Calculated properties

Compound & Symmetry & Case & Functional & Remark & Result \\
\hline
hexagonal Zr$_{3}$CoAl$_{3}$Sn$_{2}$ & P$\bar{6}$2m & - & HSE & - & mean density of states in a window of roughly ±0.2 eV centred on E$_{F}$ 0.269 states/eV per atom; degree of spin polarisation around E$_{F}$ -11.33 %; maximum spin magnetic moment on a single atom 1.461 μ_B \\
hexagonal HfZrSbAs & P$\bar{6}$m2 & - & PET-OMat-S (machine-learned potential) & - & bulk modulus K 109 GPa \\
Sc3Ru3Ge2Si & P-62m & (10-10) surface, 6.0 Å film & GGA-PBEsol & - & specific surface energy 2.17 J/m2 \\
tetragonal Ag$_{2}$SiAs$_{2}$(110) surface & I$\bar{4}$2d & 14.4 Å film & MACE-MPA-0 (machine-learned potential) & - & specific surface energy 0.39 J/m2 \\
tetragonal BaFe$_{2}$Se$_{4}$(101) surface & I4/m & 12.9 Å film & r²SCAN & not the ground state; doubtful & mean NN distance 2.375 angstrom; vertical distance between the film's topmost and bottommost nuclei 12.51 angstrom; minimum distance between any two atoms 2.167 angstrom \\
alpha-lithium magnesium nitride(110) surface & F$\bar{4}$3m & 3.5 Å film & r²SCAN & - & ionisation energy 3.39 eV \\
tetragonal La$_{2}$FeAlO$_{6}$(100) surface & I4/m & 5.4 Å film & WC & not the ground state & calculated band gap 0.42 eV \\
rhombohedral HfZrVS$_{6}$ & R3 & nanosheet, 2 layers & PBEsol+SOC & - & calculated band gap 0.00 eV \\